crystal & space group & case & method & remark & electron effective mass [m_e] \\
\hline
orthorhombic CdTe3Zn2 & Cmc2_1 & - & PBEsol & - & 0.08 \\
Hf2S3Se & Pm & - & rVV10 & doubtful & 0.60 \\
CaZnAsCl & R-3m & sheet, 2 layers & LDA & - & 0.10 \\
monoclinic Ge2S8SiSn & P2 & - & r2SCAN & - & 0.90 \\
W2Mo3S9Se & Cm & - & r2SCAN & doubtful & 0.67 \\
hexagonal SSeTlY & P6_3mc & - & HSE06 & doubtful & 0.44 \\
Ag2Zn2TeO6 & C2/m & - & EV93 & - & 0.46 \\
monoclinic AsBa2SbZn & P2_1/m & - & N12 & doubtful & 0.27 \\